Computed values

We ran r2SCAN on Ac$_4$Ge$_3$ (actinium germanide) [I-43d] and found that its calculated band gap is 0.00 eV. When CaN$_4$ (calcium nitride) [Pnma] is calculated with r2SCAN, the largest atomic moment is 0.19 μB, the magnetisation is 0.00 T and the lead of parallel spins over the best other order is -28 meV per magnetic atom. We ran HSE06 on ScNiAs [F-43m] and found that its calculated least direct gap is 1.63 eV, its density is 6.12 g/cm³ and its energy above competing phases is 12 meV/atom. We ran r2SCAN on La2YGa3O9 [P3c1] (remark: without LO-TO splitting) and found that its highest zone-center phonon is 721 cm-1. When NdCrS$_3$ (neodymium chromium sulfide) [Pnma] is calculated with r2SCAN, the electrons' distance to the next band at their edge is 0.68 eV, the holes' least distance to the next band, among the states near their edge is 0.00 eV, the hole mass in the lightest direction is 0.36 mₑ, the hole mass in the heaviest direction is 2.54 mₑ, the distance from the holes' edge to the other spin's is 0.00 eV and the holes' distance to the next band at their edge is 0.25 eV. We ran PBEsol on K$_2$PdS$_2$ (potassium palladium sulfide) [Immm] and found that its bulk modulus is 37 GPa. When ScAu$_4$ intermetallic [I4/m] is calculated with r2SCAN, the phonon-limited resistivity at 300 K along the best direction is 10.96 μΩ cm, the ratio of the highest to the lowest resistivity by direction is 1.02, the phonon-limited resistivity at 77 K by Ziman's formula in r2SCAN is 2.16 μΩ cm, the rise of the phonon-limited resistivity with temperature at 300 K in r2SCAN is 0.350 % per K, the Drude lifetime of the electrons at 300 K in r2SCAN is 19.7 fs and the plasma energy in r2SCAN is 4.74 eV. We ran r2SCAN on Fe$_4$CoNi intermetallic [P4/mmm] and found that its density is 8.16 g/cm³, its energy above competing phases is 37 meV/atom, its cohesive energy is 4.76 eV/atom and its states at Fermi level is 0.85 per eV per atom. When NiBe$_3$Al$_2$ intermetallic [P6$_3$/mmc] is calculated with r2SCAN, the volume is 10.4 Å³/atom. We ran phonons at Γ and the response to a field (r2SCAN+rVV10) on Ag$_2$Au$_2$SiSe$_4$ [C2] (temperature: 900, bands: hse06, carriers: holes, doping: 19) and found that its static permittivity, as AMSET was given it is 12.5 and its polar phonon's effective energy is 10 meV. When CuAl4 [I4/mmm] is calculated with r2SCAN, for the best-conducting or the mean polarisation, the energy of the lowest plasmon for the best-conducting or the mean polarisation is 16.34 eV. When TiO(SeO3) [P21/c] is calculated with r2SCAN+rVV10, the volume is 13.2 Å³/atom. When ZnGaPS [R3m] is calculated with r2SCAN, the volume is 20.0 Å³/atom. We ran HSE06 with independent particles, at 589 nm on wulfenite (PbMoO$_4$) [I4$_1$/a] (wavelength: 589) and found that its refractive index at 589 nm, if that lies below the direct gap, on HSE06's bands is 2.29 and its birefringence at 589 nm, if that lies below the direct gap, on HSE06's bands is 0.093. We ran r2SCAN, with independent particles on TaRe2B [Cmcm] and found that its film's extinction coefficient k at 365 nm is 3.32 and its film's refractive index n at 365 nm is 3.95. We ran r2SCAN on the tetragonal Fe$_3$B(110) surface [I-4] and found that its surface energy is 2.34 J/m2.